Simulation summary

hexagonal lanthanum sesquioxide, germanium dopant on a lanthanum site neighboring the oxygen vacancy, net charge +1, at the O lattice position having 4 La atoms 2.37 to 2.45 Å away; r2SCAN (remark: such values missed their lab check, which had only other elements); initial-state La 3d binding-energy shift from the perfect crystal (one atom 5.4 Å from the defect's centre): 0.23 eV; initial-state La 3d binding-energy shift from the perfect crystal (one atom 5.5 Å from the defect's centre): -0.23 eV
rhombohedral perovskite lanthanum aluminium oxide, hafnium dopant on an aluminum site neighboring a nitrogen dopant on an oxygen site, defect charge of 0; r2SCAN (remark: such values missed their lab check, which had only other elements); initial-state La 3d binding-energy shift from the perfect crystal (one atom 2.8 Å from the defect's centre): -0.20 eV; initial-state Al 2p binding-energy shift from the perfect crystal (one atom 2.8 Å from the defect's centre): -0.45 eV; initial-state La 3d binding-energy shift from the perfect crystal (mean over 2 atoms 2.9 Å from the defect's centre): -0.06 eV; initial-state La 3d binding-energy shift from the perfect crystal (one atom 3.0 Å from the defect's centre): 0.03 eV; initial-state Al 2p binding-energy shift from the perfect crystal (one atom 4.9 Å from the defect's centre): -0.11 eV; initial-state La 3d binding-energy shift from the perfect crystal (one atom 5.4 Å from the defect's centre): -0.12 eV